Simulation summary

Within r2SCAN, tetragonal LiTi (P4/nmm, #129) is found to have a wavenumber of the lowest-lying optical phonon at the Brillouin zone centre (negative if imaginary) of 133.9 cm^-1.

Within r2SCAN, rhombohedral HgSe$_2$Te$_3$Zn$_4$ (R3m, #160) (+2.4% axial strain in the [11$\bar{2}$0] direction) is found to have a wavenumber of the lowest-lying optical phonon at the Brillouin zone centre (negative if imaginary) of 18.26 cm^-1.

Within MACE-MPA-0 (machine-learned potential), rhombohedral OTi$_3$ (R$\bar{3}$c, #167) is found to have a wavenumber of the lowest-lying optical phonon at the Brillouin zone centre (negative if imaginary) of 96.69 cm^-1.

Within r2SCAN, GaAl3B2Sb6 (P3m1) is found to have a wavenumber of the lowest-lying optical phonon at the Brillouin zone centre (negative if imaginary) of 35.15 cm^-1.

Within MACE-MPA-0 (machine-learned potential), triclinic CuO$_6$Y$_3$ (P$\bar{1}$, #2) is found to have a wavenumber of the lowest-lying optical phonon at the Brillouin zone centre (negative if imaginary) of 82.85 cm^-1.

tetragonal GeSi$_3$Sn$_2$ (I$\bar{4}$m2, #119) was studied in r2SCAN, where its wavenumber of the lowest-lying optical phonon at the Brillouin zone centre (negative if imaginary) equals 69.18 cm^-1.

trigonal CGe$_3$Sn$_2$ (P3m1, #156) was studied in r2SCAN, where its wavenumber of the lowest-lying optical phonon at the Brillouin zone centre (negative if imaginary) equals 46.83 cm^-1.

Within HISS, cubic Ag$_5$Sr (F$\bar{4}$3m, #216) (at p = 1 GPa) is found to have a wavenumber of the lowest-lying optical phonon at the Brillouin zone centre (negative if imaginary) of 52.30 cm^-1.